Calculated properties

[r2SCAN+rVV10] wurtzite Al0.67Sc0.33N(0001) capacitor with short-circuited Mo(110) electrodes, 8 cation planes thick, ordered alloy with zigzag chains of the rarer cation, bcc Mo strained to fit the film, abrupt single-domain model, with Nb in place of the metal of the electrode's first plane at its top interface, polarized toward the top interface, at the interface that the polarization points away from (remark: not checked against measurements): areal number density of film Sc to electrode Mo contacts = 15.7 per nm², minimum Sc(film)–Mo(electrode) interatomic distance d_min = 2.75 Å, mean separation of film Sc and electrode Mo atoms in contact across the interface = 3.28 Å
[ωB97X-D3(BJ)] product complex of the gas-phase abstraction Ru(C6H6)(chd) + O → Ru(cyclo[CH2CHCHCHCHCH])(C6H6) + OH, triplet; chd: 1,3-cyclohexadiene: molar entropy at 298 K and 1 bar referenced to the isolated reactants = -94.4 J/(mol K), ruthenium–oxygen interatomic distance for the additional bond joining the reactants = 1.97 Å, order of the additional ruthenium-oxygen bond between the two reacting species from Mayer analysis = 0.81, net charge of the first reactant fragment from Hirshfeld population analysis = 0.45 e, summed atomic spin populations Σρ_spin of the reactant 1 fragment = 1.88